formula; case; method; remark; result
3C polytype of SiC (F-43m) with magnesium substituting for 6.25% of the silicon at a dopant density of 3.0×10²¹ cm⁻³; periodic array of neutral dopants, at the undoped r2SCAN lattice, no spin-orbit coupling; TASK on r²SCAN geometries; "not checked against measurements; its carriers are neither clearly free nor bound"; "dopant-induced CB edge shift (host-core reference) 0.216 eV; CBM spectral weight 96 %; projection of the CBM state onto Mg 1.5 %; conduction band edge spin splitting (minority minus majority) 0.009 eV"
GaN:Hg (P63mc, [Hg] = 2.7×10²¹ cm⁻³, 6.25% of Ga sites); periodic array of neutral dopants, at the undoped r2SCAN lattice, no spin-orbit coupling; TASK on r²SCAN geometries; not checked against measurements; "dopant-induced CB edge shift (host-core reference) -0.145 eV; CBM spectral weight 96 %; projection of the CBM state onto Hg 6.5 %; conduction band edge spin splitting (minority minus majority) 0.074 eV"